[r2SCAN meta-GGA] O5Sc2Ti (No. 36), (110) facet, terminated by 2 O over O: occupied surface-state level above the bulk VBM = 0.32 eV, half the trace of the surface stress tensor (tensile positive) = 1.5 N/m
[r2SCAN meta-GGA] Bi2O7Y2 (No. 4), (101) facet, terminated by 3 O over Bi, BiO2, BiO, YO2, BiO, Y, YO2 and YO3: occupied surface-state level above the bulk VBM = 0.12 eV, depth of empty surface states below the conduction band minimum = 0.65 eV, half the trace of the surface stress tensor (tensile positive) = 0.1 N/m